Computed values

C₂H₄ adsorbed on the hydroxylated α-Al₂O₃ (0001) surface (15.3 bridging OH nm⁻²), molecular adsorbate, areal density 0.73 nm⁻²
functional: RPBE-D3//r2SCAN+rVV10
remark: not checked against measurements
adsorption energy (negative if bound): -0.36 eV

RuCp2 adsorbed on amorphous SiO2 with 4.1 OH per nm², molecular adsorbate, areal density 0.69 nm⁻²
functional: CCSD(T)-corrected RPA+rSE//r2SCAN+rVV10
remark: not checked against measurements; the cluster correction is less sure than usual; one small patch, and a learned potential made the glass; the surface is metastable, as it has a lower form
adsorption energy (negative if bound): -0.86 eV

CH₃C(CH₂)NCCH₂ adsorbed on the Si-terminated CoSi₂(111) surface
functional: rev-vdW-DF2
remark: this method missed its lab check
adsorption energy (negative if bound): -2.35 eV
formation energy (against CH4(g), NH3(g) and H2(g)): 5.14 eV

H₂* on CO-precovered Mo(110), 12.5 CO nm⁻², in-plane cell area 1.12 nm²
functional: r2SCAN+rVV10//rev-vdW-DF2
remark: the same calculation in rev-vdW-DF2 missed its lab check on clean surfaces
adsorption energy (negative if bound): -0.03 eV